DFT results

SbB3O6 (R3)
functional: r2SCAN meta-GGA
shear modulus G: 25 GPa
Young modulus: 57 GPa

Hf18C12Te5 (P-62m)
functional: r2SCAN meta-GGA
shear modulus G: 108 GPa
Young modulus: 266 GPa

Pt2Fe (I4/mmm)
functional: r2SCAN meta-GGA
shear modulus G: 85 GPa
Young modulus: 228 GPa

Ti3ON3 (I-43m)
functional: r2SCAN meta-GGA
shear modulus G: 126 GPa
Young modulus: 305 GPa